r2SCAN+rVV10 gives W2Mo3S5Se5 (Cm) a theoretical bandgap energy of 1.0 eV. DFT-PBEsol gives the point defect Ni_Fe (next to 2 Fe and 10 Pt) in Fe₃Pt₅ (P2/m, no. 10) (1 out of 12) a lattice constant a of 5.380 Å, a unit cell dimension b of 3.817 Å, a cell length c of 5.393 Å, an average of the 12 shortest interatomic distances from the doping site of 2.688 Å and a per-atom volume change ΔV/V_0 of -0.232 %. DFT-PBEsol predicts that CuGaSn (R3̄m, no. 166) has a formation energy from the elements of 0.0 eV per atom. hybrid DFT (HSE06) gives GaPd₆Sr₂ (C2/m, no. 12) a density of states within about 0.4 eV of the Fermi energy of 0.248 states/eV per atom. DFT-PBEsol gives VMn2Al5 (I4/mmm) a density of states within about 0.4 eV of the Fermi energy of 0.513 states/eV per atom, an electron spin polarization in an energy window around E_F of -29.24 % and a maximum spin magnetic moment on a single atom of 2.124 Bohr magnetons. hybrid DFT (HSE06) predicts that the point defect Se_Te in TeZn (P6₄22, no. 181) (1 out of 12) has a theoretical width of the largest electronic gap close to E_F of 1.278 eV and a theoretical occupied-unoccupied gap of 1.278 eV. In the lab, undoped TeZn (zinc blende, F-43m) shows a band gap of 2.25 eV. DFT-PBEsol gives V₄W₃ (C2/m, no. 12) a density of states within about 0.4 eV of the Fermi energy of 1.001 states/eV per atom. DFT-PBEsol predicts that Pb substituting for Ag (next to 6 Ag, 2 Ba and 4 Zn) in BaAg7Zn5 (Cm) (1 in 14) has a lattice constant a of 10.74 Å, a unit cell dimension b of 9.568 Å, a cell length c of 5.181 Å, an average of the 12 shortest interatomic distances from the doping site of 3.035 Å and a per-atom volume change ΔV/V_0 of 2.639 %.